First-principles data

Crystal  Symmetry  System  Theory  Remark  Result
Li2AuGa  No. 216  -  PBEsol + Boltzmann transport  the same calculation in r2SCAN missed its lab check  electron mean free path at 295 K, as ρλ over the phonon-limited resistivity 10.8 nm; current-weighted electron mean free path at 295 K 11.2 nm
HfZrO4  No. 65  indium-for-zirconium substitution  HSE06  a lower state may be missing; a charge may not be stable; the carriers may be the host's own; the host's gap may be too narrow; not checked against measurements  transition level above valence band (+1/0) 0.21 eV; transition level below conduction band (+1/0) 5.11 eV
bare Si(100) p(2×2) surface with tilted dimers  -  N atom (bonded to 2 H and C, and to Si of the surface) of intact adsorbed aniline, coverage = 0.85/nm2  HSE06 ΔSCF on r2SCAN+rVV10 geometries  -  core-level N 1s binding energy (from the vacuum level of the adsorbate-free surface, calibrated to one measured line) 406.59 eV
SiHN(C(CH3)(NCH3))(CH3) adsorbed on Si-terminated CoSi2(111)  -  -  rev-vdW-DF2  this method missed its lab check  formation energy (against CH4(g), NH3(g), SiH4(g) and H2(g)) 2.30 eV